First-principles data

1. freestanding HfO2 membrane with (101) faces and 6 cation layers, derived from the tetragonal P42/nmc polymorph, Miller indices referred to a 3.6 × 3.6 × 5.2 Å cell, clean surfaces, 2 Sm substituting for Hf and 1 O vacancy per 45 Å² cell, dopants in the central layers: r2SCAN on r2SCAN+rVV10 geometries (remark: not checked against measurements; the doped film is only metastable) solution energy (taking up bixbyite Sm2O3 and giving off monoclinic HfO2) -0.155 eV per Sm, magnitude of the doping-induced change in the vacuum-level step 0.46 eV
2. gas-phase dissociative ionization e⁻ + SiMe(OEt) → SiMe + OEt⁺ (rearranged) + 2 e⁻: r2SCAN-D4//ωB97X-D3(BJ) (remark: not checked against measurements) 0 K thermochemical threshold energy 10.88 eV
3. cubic diamond (carbon), Br hopping between interstitial positions, path: the lowest for long-range travel, charge -1: PBEsol (remark: depends on the cell's size; the same calculation in r2SCAN missed its lab check) activation volume for migration (positive when the barrier increases with pressure) -1.7 Å^3, dE_m/dε for in-plane biaxial strain, (001) plane (ε > 0 in tension, min. over orientations) -98 meV/%, strain derivative of the migration barrier for biaxial strain in the (001) plane (tensile positive), maximum over orientations 440 meV/%, lowest (signed) strain coefficient of the migration energy among orientations, under uniaxial tension along [110] -89 meV/%, maximum strain derivative of the migration barrier over orientations, uniaxial stress along [110] (tensile strain positive) 415 meV/%
4. intact Ga–O bond near the amorphous HfO2/amorphous InGaZnO4 interface, 1.4 Å into the amorphous InGaZnO4 from interface 2, total charge 0, reaction: among the atoms of Ga-O + H2, a step that breaks Ga-O and H-H and forms Ga-O, In-H, Zn-O and O-H: RPBE (remark: one path at one site in one model; a more direct path may be much lower; not checked against measurements) transition-state energy relative to the isolated neutral site and gas-phase H2 2.84 eV
5. H-terminated AlN(000-1), reaction SiH4(g) + H* → SiH3* + H2(g) (exchange with a surface group; the molecule's H atom bonds to the surface group's H atom, and the rest of the molecule stays on the surface) at a surface N atom, 0.75 ML H coverage, 1.00 nm² surface cell: rev-vdW-DF2//r2SCAN+rVV10 (remark: not checked against measurements) activation energy from the adsorbed state 0.75 eV, transition state energy with respect to the isolated reactants 0.42 eV, ΔE‡_rev (adsorbed products) 0.80 eV, effective energy barrier including the desorption step (largest climb from any state to any later state) 0.75 eV
6. amorphous In2O3, O atom (neighbours In at 2.04 Å (which has 5 O), In at 2.06 Å (6 O), In at 2.09 Å (5 O)), defect-free, quenched sample 2: LAK ΔSCF on r2SCAN geometries (remark: not checked against measurements; a learned potential made the glass) E_B(O 1s) − ⟨E_B(O 1s, defect-free film)⟩ -0.24 eV
7. the gas-phase dissociative ionization e⁻ + i-C4H10 → iBu + H⁺ + 2 e⁻, parent molecule: isobutane: PBE0-D3(BJ)//ωB97X-D3(BJ) 0 K thermochemical threshold energy 17.79 eV
8. gaseous AlMeBr2, name: dibromo(methyl)aluminium: ωB97M-V without VV10//ωB97X-D3(BJ) net dipole moment 1.92 D
9. amorphous oxide of In and Ga in the atomic ratio 1:2, Ga atom (bonded to 5 O; 3.89 Å from the defect) at interstitial H (charge -1; as H on metal; nearest metals Ga at 1.5 Å, Ga at 2.2 Å, Ga at 2.8 Å, Ga at 3.1 Å and Ga at 3.7 Å): HSE06 on r2SCAN geometries (remark: such values missed their lab check; a learned potential made the glass; usually not the lowest form at this charge; includes a lasting rearrangement of the glass; the sign means little, as η is near 1) quadrupole interaction constant C_Q of the ⁷¹Ga nucleus -15.8 MHz
10. 4H-silicon carbide, nearest-neighbor O_i–O_i pair, 4H polytype, charge +1, spin 1/2, about Cs symmetry, nucleus: C with 1 O at 1.39 Å and 2 Si at 1.81 Å, with the most spin: HSE06 (remark: this charge is never the stable one) smallest-magnitude principal component of the carbon-13 HFC tensor 28.6 MHz, ¹³C hyperfine tensor eigenvalue with the second-largest absolute value 33.1 MHz, largest-magnitude principal value of the ¹³C hyperfine tensor 255 MHz, part of the ¹³C hyperfine constant a_iso due to core-electron spin polarization -86.1 MHz
11. gas-phase dissociation MoCp(CO)2⁺ → MoCp(CO) + CO⁺: ωB97M-V//ωB97X-D3(BJ) (remark: not checked against measurements; a ground state's spin is unsure) 0 K dissociation energy 9.37 eV
12. non-crystalline In–Ga–Zn oxide with [In]:[Ga]:[Zn] = 10:1:1, O atom (bonded to 4 In; 3.27 Å from the defect) at interstitial H (charge -1; as a hydroxyl; nearest metals In at 2.6 Å, In at 2.6 Å, In at 2.6 Å, In at 2.7 Å and In at 3.4 Å): LAK on r2SCAN geometries (remark: such values missed their lab check; a learned potential made the glass; it may ionize in a larger cell; metals trap two of the electrons, and in HSE06 such forms are almost never as stable as charge +1; the sign means little, as η is near 1) ¹⁷O NMR quadrupolar coupling parameter C_Q 2.28 MHz
13. reaction Pt(CH3C(O)CHC(CH2)O)* → Pt* + CH3C(O)CHC(CH2)O* on Si-terminated PtSi(011) (axes b < a < c): harmonic transition-state theory on r2SCAN+rVV10//rev-vdW-DF2 (remark: the same calculation in rev-vdW-DF2 missed its lab check on barriers) log10 k_fwd (s⁻¹) at 200 °C 9.0, log10 k_fwd (s⁻¹) at 300 °C 9.6, log10 k_fwd (s⁻¹) at 400 °C 10.0, log10 of the reverse reaction rate per site in s⁻¹ at unit coverages and 300 °C 8.9
14. gaseous MoCl2Br2⁻, quartet, anion of: dibromodichloromolybdenum: ωB97M-V//ωB97X-D3(BJ) (remark: the doublet is spin-contaminated, so the true gap may differ much) electronic energy of the S = 1/2 state relative to the S = 3/2 state 0.45 eV
15. clean NiSi(010) surface (indexed in Pnma with b as the shortest axis), Al atom (bonded to 3 C, and to 2 Ni of the surface) of intact adsorbed AlMe3, areal coverage of 0.89 per square nanometer: r2SCAN ΔSCF on r2SCAN+rVV10 geometries (remark: its lab check passed, but had no case like this; the thin slab distorts; the surface is metastable, as it has a lower form; its calibration, in a metal, may not carry over; at best metastable, as a reacted form is lower) Al 2p3/2 BE (vs. E_F, one-point calibration to experiment) 72.90 eV
16. amorphous oxide of In and Zn in the atomic ratio 1:2, O atom (bonded to 1 In and 3 Zn; 3.88 Å from the defect) at an O vacancy holding one H (charge -1; as H on metal; the missing O was bonded to 1 In and 2 Zn; nearest metals Zn at 1.8 Å, Zn at 2.0 Å, In at 2.2 Å, In at 3.2 Å and Zn at 3.3 Å): HSE06 on r2SCAN geometries (remark: such values missed their lab check; a learned potential made the glass; it may ionize in a larger cell; metals trap two of the electrons, and in HSE06 such forms are almost never as stable as charge +1) ¹⁷O NMR quadrupolar coupling parameter C_Q -1.75 MHz